Calculated properties

| crystal | symmetry | method | width of hyperbolic range [eV] | mean interband ε2 from 800 to 2500 nm |
|---|---|---|---|---|
| As1 F1 Ra1 | Cmcm | r²SCAN+rVV10 | 1.84 | 0.68 |
| Ca2 Ga4 Mg3 | Cmce | DFT-r2SCAN | 0.00 | 52 |
| Co1 Zn1 Zr3 | C2/m | DFT-r2SCAN | 0.00 | 50 |
| MgNbZn6 | P4/mmm | DFT-r2SCAN | 0.00 | 39 |
| Ca1 Cu1 Zn1 | Imm2 | DFT-r2SCAN | 0.00 | 35 |
| Cu5 Ir5 La2 | Pmmm | DFT-r2SCAN | 0.00 | 49 |
| ordered Zr0.5Ti0.5Pd7 | P4/mmm | DFT-r2SCAN | 0.00 | 42 |
| Ag1 S8 Zr4 | R-3m | DFT-r2SCAN | 0.42 | 0.13 |
| As1 Cu2 La2 O2 Te1 | P4mm | DFT-r2SCAN | 0.57 | 6.2 |
| Ta2GeC | R3m | DFT-r2SCAN | 0.00 | 33 |
| In1 Mg9 Sn2 | P4/mmm | DFT-r2SCAN | 0.00 | 31 |
| Rh2 Si2 Sr1 | Fddd | DFT-r2SCAN | 0.00 | 29 |